Calculated properties

Calculations on La<sub>4</sub>Cu<sub>2</sub>O (I4/mmm) with r2SCAN+rVV10 yield a modulus of rigidity (G) of 23 GPa and an elastic modulus (E) of 63 GPa. With DFT-r2SCAN, we obtain for Y<sub>3</sub>P<sub>2</sub>Se (C2/m) a modulus of rigidity (G) of 61 GPa and an elastic modulus (E) of 149 GPa. Calculations on CsTlMnCl<sub>4</sub> (P4/nmm) with r2SCAN+U+rVV10 yield a modulus of rigidity (G) of 7 GPa and an elastic modulus (E) of 20 GPa. With r2SCAN+U+rVV10, we obtain for hübnerite (manganese tungsten oxide) a modulus of rigidity (G) of 58 GPa and an elastic modulus (E) of 153 GPa. Calculations on ScZnAl<sub>2</sub> (P4/mmm) with DFT-r2SCAN yield a modulus of rigidity (G) of 76 GPa and an elastic modulus (E) of 179 GPa. Calculations on VMo<sub>2</sub>O<sub>6</sub> (P4<sub>2</sub>/mnm) with DFT-r2SCAN yield a modulus of rigidity (G) of 126 GPa and an elastic modulus (E) of 325 GPa. With r2SCAN+U+rVV10, we obtain for BaTmCo4O7 (P1) a modulus of rigidity (G) of 38 GPa and an elastic modulus (E) of 104 GPa. With DFT-r2SCAN, we obtain for Pd3Se2 (R32) a modulus of rigidity (G) of 33 GPa and an elastic modulus (E) of 89 GPa. Calculations on Bi<sub>4</sub>CdSe<sub>7</sub> (P-3m1) with r2SCAN+rVV10 yield a modulus of rigidity (G) of 20 GPa and an elastic modulus (E) of 52 GPa. Calculations on MgCrF6 (R-3) with r2SCAN+U yield a modulus of rigidity (G) of 36 GPa and an elastic modulus (E) of 76 GPa. With DFT (LDA), we obtain for Sr<sub>2</sub>SnBi<sub>2</sub> (Cmc2<sub>1</sub>) a modulus of rigidity (G) of 14 GPa and an elastic modulus (E) of 36 GPa. With DFT-r2SCAN, we obtain for LiBe<sub>2</sub>GaTe<sub>4</sub> (I-42m) a modulus of rigidity (G) of 26 GPa and an elastic modulus (E) of 65 GPa.